Calculations on the reaction CH2C* → CH2* + C* on Al-terminated D023-ZrAl3(110) with harmonic transition-state theory on r2SCAN+rVV10//rev-vdW-DF2 (remark: the same calculation in rev-vdW-DF2 missed its lab check on barriers) yield a log10 of the rate constant of the forward reaction in s⁻¹ at 200 °C of -3.8, a log10 of the rate constant of the forward reaction in s⁻¹ at 300 °C of -0.8, a log10 of the rate constant of the forward reaction in s⁻¹ at 400 °C of 1.3 and a lg(k_rev/s⁻¹) at 300 °C, site-normalised, unit coverages of -0.9.